First-principles data

- SiO₂(101) surface (α-cristobalite) bearing 4.9 OH/nm² as single silanols, reaction O-VOCl2* + NH3 → O-VOCl(NH2)* + HCl (co-reactant's ligand exchange; following O-H* + VOCl3 → O-VOCl2* + HCl; the grafted V is bonded to one O of the surface), 1.63 nm² supercell: transition-state theory on rev-vdW-DF2//r2SCAN+rVV10 (remark: r2SCAN+rVV10 missed its lab check on barriers; the products lie above the transition state) log₁₀ of the first-order rate constant for reaction from the adsorbed state, in s⁻¹, at 300 °C 5.5, log₁₀ of the first-order rate constant for reaction from the adsorbed state, in s⁻¹, at 400 °C 6.6